Computed values

When Se5O (space group C2) is calculated with PBE+D3(BJ), the average of the 2 shortest interatomic distances from the O site is 1.891 Å.
We ran LAK on ordered Cd0.4Zn0.6S0.8Se0.2 (space group R3m) and found that its calculated minimum direct band gap is 2.196 eV.